Computed values

Calculations on the (101̄0) surface plane of YScPd intermetallic [P6̄2m] (film 6.1 angstroms in thickness) with r2SCAN yield an E_surf of 1.30 J m-2.

With HSE06, we obtain for the (010) surface of Si4C3Ge [Pmc21] (11.3 Å film) a calculated band-gap energy of 1.07 eV.

With r2SCAN, we obtain for the (1 1 0) surface plane of AgAuPdSn intermetallic [F4̄3m] (film 4.6 angstroms in thickness) (remark: doubtful) an E_vac − EF of 4.38 eV.

With HSE06, we obtain for the neutral V_N defect (next to 6 Ti) in HfTiInN (hafnium titanium indium nitride) [P3̄m1] (supercell size: 32 atoms) a DOS within ~0.4 eV of EF of 0.375 states/eV per atom.

With r2SCAN, we obtain for NiAg₅Au₂In₁₆ intermetallic [I222] a DOS within ~0.4 eV of EF of 0.366 states/eV per atom and an enthalpy of mixing ΔH_mix from the Ibam end members Ag₃AuIn₈ and Ni₃AuIn₈ of 7.012 meV atom⁻¹.

Calculations on the (112̄0) surface plane of Ru₂Co₃Ni intermetallic [P3m1] (film 3.9 angstroms in thickness) with HSEsol yield a calculated band-gap energy of 0.00 eV.

Calculations on a Rb₃TaSe₂Po₂(1 1 0) slab [Fmm2] (film 8.5 angstroms in thickness) with SCAN+rVV10 yield an ionization energy of 4.99 eV.

With PBEsol, we obtain for Ba₂ZrTaO₆ (barium zirconium tantalum oxide) [Fm3̄m] a volume of 14.0 Å³/atom.